First-principles data

* rhombohedral AlBiO₃: HSE06 calculated largest spacing between adjacent energy levels near the Fermi level 4.229 eV, calculated gap between the highest occupied and lowest unoccupied levels 4.229 eV
* Cu₂S₄SnZn in I4̄2m: HSE06 calculated largest spacing between adjacent energy levels near the Fermi level 1.176 eV, calculated gap between the highest occupied and lowest unoccupied levels 1.176 eV
* CdMg₂O₄Zn in P4/mmm, neutral vacancy on the Cd sublattice (VCd), 32-atom cell: PBE0 (remark: doubtful: the moment doesn't fit the electron count, so bands are partly filled on this k-mesh) calculated largest spacing between adjacent energy levels near the Fermi level 1.842 eV, calculated gap between the highest occupied and lowest unoccupied levels 0.000 eV, M_tot per cell 1.5 Bohr magnetons, max. atomic spin moment ms 0.230 Bohr magnetons
* MgPb₂Sn₃Te₆ in C2/m: rMGGAC calculated largest spacing between adjacent energy levels near the Fermi level 0.731 eV, calculated gap between the highest occupied and lowest unoccupied levels 0.731 eV